1. MgGdCsS₃ (Cmcm): r2SCAN+rVV10 ⟨q_Bader⟩(Cs) 0.83 e, ⟨q_Bader⟩(Gd) 1.93 e, ⟨q_Bader⟩(Mg) 1.66 e, ⟨q_Bader⟩(S) -1.47 e